Relaxed structures from a DFT study of a free-standing (110) film of 12 cation layers cut from tetragonal (P42/nmc) Hf0.5Zr0.5O2; indexed on a 3.6 × 3.6 × 5.2 Å cell, Hf and Zr in alternate planes, bare

They can include metastable forms, forms that only their symmetry keeps from distorting, and reference structures, such as a clean host or a free molecule. Many lattices were held, and may come from another functional. Learned potentials proposed many of the starting structures, and made any amorphous part.

A film (12 Hf, 48 O and 12 Zr atoms), relaxed in r2SCAN+rVV10:
72
Lattice="5.0625 0 0 0 5.1806 0 0 0 45.1" pbc="T T F"
O 4.046 3.7 7.014
O 1.79 1.066 7.358
Zr 0.208 5.002 7.905
Hf 2.928 2.478 8.2
O 1.414 3.688 8.697
O 4.495 1.364 9.094
O 4.095 3.995 9.591
O 2.169 1.715 10.121
Hf 0.496 2.846 10.513
Zr 3.335 0.259 10.892
O 1.694 4.278 11.282
O 4.914 1.356 11.852
O 4.433 3.851 12.177
O 2.611 0.928 12.822
Zr 0.914 4.98 13.148
Hf 3.779 2.407 13.561
O 2.088 3.499 13.888
O 0.267 1.302 14.533
O 4.831 3.943 14.791
O 3.025 1.749 15.477
Hf 1.31 2.826 15.773
Zr 4.184 0.239 16.192
O 2.469 4.335 16.484
O 0.691 1.361 17.18
O 0.173 3.841 17.411
O 3.467 0.864 18.131
Zr 1.74 4.97 18.405
Hf 4.615 2.389 18.828
O 2.889 3.44 19.105
O 1.102 1.275 19.815
O 0.591 3.925 20.034
O 3.87 1.76 20.753
Hf 2.14 2.807 21.023
Zr 5.016 0.224 21.448
O 3.283 4.341 21.713
O 1.523 1.352 22.442
O 0.999 3.828 22.658
O 4.301 0.839 23.387
Zr 2.568 4.956 23.651
Hf 0.382 2.373 24.077
O 3.714 3.42 24.347
O 1.931 1.255 25.066
O 1.419 3.905 25.285
O 4.695 1.739 25.995
Hf 2.968 2.79 26.272
Zr 0.781 0.209 26.695
O 4.116 4.315 26.969
O 2.348 1.338 27.689
O 1.83 3.818 27.92
O 0.052 0.844 28.616
Zr 3.399 4.94 28.908
Hf 1.21 2.353 29.327
O 4.558 3.43 29.623
O 2.752 1.236 30.309
O 2.254 3.876 30.567
O 0.433 1.68 31.211
Hf 3.804 2.772 31.539
Zr 1.606 0.199 31.952
O 4.971 4.25 32.278
O 3.15 1.328 32.923
O 2.668 3.823 33.248
O 0.825 0.901 33.818
Zr 4.247 4.92 34.208
Hf 2.024 2.333 34.587
O 0.351 3.464 34.98
O 3.487 1.184 35.509
O 3.087 3.815 36.006
O 1.105 1.49 36.403
Hf 4.654 2.7 36.9
Zr 2.31 0.177 37.195
O 0.729 4.112 37.743
O 3.534 1.479 38.086

A film (12 Hf, 48 O and 12 Zr atoms), relaxed in r2SCAN+rVV10:
72
Lattice="5.0625 0 0 0 5.1806 0 0 0 44.5" pbc="T T F"
O 1.077 2.231 7.014
O 3.618 4.651 7.203
Zr 2.343 0.96 7.882
Hf 4.903 3.432 8.126
O 1.117 4.861 8.741
O 3.781 1.892 9.027
O 1.273 2.152 9.611
O 3.96 4.307 9.896
Zr 0.18 0.647 10.507
Hf 2.723 3.003 10.824
O 1.41 4.495 11.442
O 3.809 1.486 11.775
O 1.283 1.796 12.183
O 3.663 3.935 12.513
Zr 2.332 0.223 13.154
Hf 4.886 2.612 13.472
O 1.214 4.042 14.264
O 3.755 1.111 14.426
O 1.19 1.41 14.714
O 3.915 3.622 15.049
Hf 2.512 2.44 15.882
Zr 0.046 5.119 15.897
O 1.387 3.686 17.001
O 3.904 1.551 17.061
O 1.344 1.085 17.228
O 4.066 4.213 17.468
Hf 0.088 2.621 18.436
Zr 2.625 0.037 18.466
O 1.351 4.108 19.631
O 3.941 1.078 19.662
O 1.392 1.566 19.719
O 3.932 3.6 19.842
Hf 2.632 2.562 21.01
Zr 0.102 5.165 20.957
O 1.406 1.018 22.197
O 1.388 3.632 22.242
O 3.919 1.546 22.258
O 3.937 4.159 22.303
Zr 2.634 0.012 23.543
Hf 0.1 2.616 23.491
O 1.401 1.577 24.658
O 3.923 3.612 24.781
O 1.41 4.1 24.839
O 3.881 1.069 24.87
Zr 0.093 5.14 26.035
Hf 2.619 2.556 26.064
O 1.534 0.965 27.032
O 3.874 4.092 27.273
O 1.372 3.626 27.439
O 3.919 1.491 27.5
Zr 2.577 0.059 28.604
Hf 5.042 2.738 28.619
O 1.382 1.555 29.452
O 3.721 3.768 29.786
O 1.222 4.066 30.074
O 3.744 1.136 30.237
Hf 2.354 2.565 31.029
Zr 4.862 4.955 31.346
O 1.131 1.243 31.988
O 3.813 3.383 32.317
O 1.276 3.692 32.726
O 3.94 0.684 33.058
Hf 0.19 2.176 33.677
Zr 2.709 4.532 33.993
O 1.426 0.871 34.605
O 3.802 3.027 34.889
O 1.248 3.287 35.475
O 3.647 0.319 35.759
Hf 2.371 1.748 36.374
Zr 4.874 4.22 36.619
O 1.086 0.529 37.299
O 3.607 2.948 37.486
